First-principles data

| Compound | Space group | System | Method | Result |
|---|---|---|---|---|
| Ni3CuAl2 | Cmmm | - | MACE-MPA-0 (machine-learned potential) | G_H 60.57 GPa; Young's modulus (Voigt–Reuss–Hill average) 160.7 GPa; ν_VRH 0.327; aggregate compressional wave velocity V_P 5.843 km/s; polycrystalline shear wave velocity 2.965 km/s; Debye temperature from elastic constants 434.7 K |
| In2HfSiO7 | Cm | (010) slab, 13.2 Å slab | DFT-PBEsol | E_vac − E_CBM 4.28 eV |
| NbO | Pm-3m | (110) slab, 3.9 Å slab | DFT-PBEsol | E_surf 2.93 J m⁻² |
| KLiZnTe2 | C2/m | (100) slab, 18.0 Å slab | DFT-r2SCAN | E_surf 0.33 J m⁻² |